Computed values

## TiPd4Al3 (R-3m), (11-20) surface, 10.9 Å film
r²SCAN+SOC results
work function: 4.57 eV

## NaLiBeGeSe4 (I-4, No. 82)
vdW-DF3-opt2 results
formation energy: -0.81 eV/atom